Simulation summary

V6N2O (P-31m, no. 162) / BLYP (remark: doubtful: it includes the strain energy of another functional's geometry) / ΔHf -1.03 eV per atom